DFT (PBEsol) predicts that the (110) surface of BN (F-43m) (8.9 Å film) has a mean nearest-neighbor separation of 1.520 Å, a slab thickness between the outermost nuclei of 7.648 Å and a minimum nearest-neighbour distance of 1.454 Å.
r2SCAN+D4 gives the (0001) facet of rhombohedral Bi (11.6 Å slab) a surface energy γ of 0.27 J/m². In the lab, Bi (phase not stated) shows a mean surface energy of 0.55 J/m² (523 K).
DFT (PBE) predicts that neutral antisite Ti on the Sr sublattice in cubic perovskite SrTiO3 (40 atoms/cell) has a mean outward displacement of first-shell atoms from the defect site of -0.048 Å and a maximum atomic displacement in the host lattice of 0.048 Å.
r2SCAN0 gives a neutral Se vacancy (site 1 of 3) in Mo4SSe3Te4 (Pm) (24-atom cell) a theoretical largest energy gap near the Fermi level of 1.012 eV and a theoretical energy of the lowest unoccupied state relative to the highest occupied state of 1.012 eV.
HSE06 hybrid DFT predicts that AlAs has a theoretical energy band gap of 2.18 eV. In the lab, it shows a band gap of 2.17 eV (300 K).
rev-vdW-DF2 predicts that YSc3In3N7 (R3m) (remark: doubtful: it includes the strain energy of another functional's geometry) has a formation enthalpy of -1.09 eV/atom.
PBE+D3(BJ) gives a sheet of NbWS4 (C2/m) (1 layer) a theoretical energy band gap of 0.00 eV.
DFT (PBEsol) gives the (001) surface of MnFe2Co2 (Immm) (6.1 Å film) (remark: doubtful) a surface energy γ of 3.02 J/m².
PBEsol+D3(BJ) gives the (10-10) facet of AlN (13.5 Å slab) an ionization energy of 5.72 eV. As measured, AlN (P63mc) has an ionisation energy of 9.5 eV (air-exposed epitaxial film, unchanged after sputter and anneal, synchrotron ARUPS).
DFT (PBE) gives a neutral Cu interstitial in Na3Cl2Br (P-6m2) (24 atoms/cell) a maximum atomic displacement in the host lattice of 0.246 Å.
DFT-LDA predicts that Al substituting for Ge in GeBi2Te4 (R-3m) (1 in 4) has a theoretical largest energy gap near the Fermi level of 0.267 eV and a theoretical energy of the lowest unoccupied state relative to the highest occupied state of 0.000 eV. As measured, undoped GeBi2Te4 (R-3m) has a band gap of 0.2 eV (0 K).
DFT (PBE) predicts that AlAg3 (Pm-3m) has an electronic density of states near the Fermi level (within about 0.4 eV) of 0.304 states/eV per atom, a Voigt–Reuss–Hill shear modulus of 26.97 GPa, an E_Hill of 74.01 GPa, a mixing energy relative to Al and Ag in the Fm-3m structure of -52.63 meV per atom, a Poisson's ratio (Hill) of 0.372 and a polycrystalline longitudinal sound velocity of 3.947 km s⁻¹.
DFT (PBEsol) gives alpha-cristobalite SiO2 a formation enthalpy of -2.77 eV/atom. When SiO2 (P41212) is measured, the formation enthalpy is -907.8 kJ/mol, or -3.136 eV/atom (alpha cristobalite, 298 K).
r2SCAN meta-GGA predicts that a neutral vacant O site (next to 2 Ge and 1 Sn) in ordered Sn0.25Ge0.5Si0.25O2 (Cmmm) (24-atom simulation cell, with respect to the elemental phases) has a formation energy E_f of 4.42 eV.
PBEsol+D3(BJ) predicts that the (0001) facet of SnO2 (P3121) (12.5 Å slab) has a theoretical energy band gap of 1.51 eV. In the lab, SnO2 (P42/mnm) shows a band gap of 3.5 eV (n-type electrode).
vdW-DF2 gives the (11-20) facet of MgSnSSe (R3m) (5.9 Å slab) an electron affinity of 3.27 eV.
BLYP predicts that a Nb dopant on a Zr site in Co2ZrSi2 (I4/mmm) (on 1 of 5 sublattice sites) (remark: doubtful: it includes the strain energy of another functional's geometry) has a substitution energy E_sub of 1.42 eV.
DFT (PBE) gives a Ge dopant on a P site in GaP (on 1 of 16 sublattice sites) a substitution energy E_sub of 1.60 eV.
DFT-LDA predicts that the (11-20) facet of NbSiC2 (P63mc) (4.8 Å slab) (remark: doubtful: it includes the strain energy of another functional's geometry) has a surface energy γ of 2.10 J/m².
DFT (PBEsol) predicts that the (110) facet of tetragonal GeO2 (6.3 Å slab) has a mean nearest-neighbor separation of 1.824 Å, a slab thickness between the outermost nuclei of 5.865 Å and a minimum nearest-neighbour distance of 1.788 Å.
r2SCAN meta-GGA gives a sheet of ZrSSe an ionization energy of 6.24 eV.
DFT (PBE) gives the (110) facet of Sc2PtLi (Fm-3m) (7.0 Å slab) a work function Φ of 3.56 eV.
DFT (PBE) predicts that the (110) surface of TiCrH (Amm2) (7.5 Å film) (remark: doubtful: it includes the strain energy of another functional's geometry) has a surface energy γ of 2.27 J/m².
revTPSS predicts that a 2D sheet of ordered ZrSTe0.5Se0.5 has an electron affinity of 5.31 eV.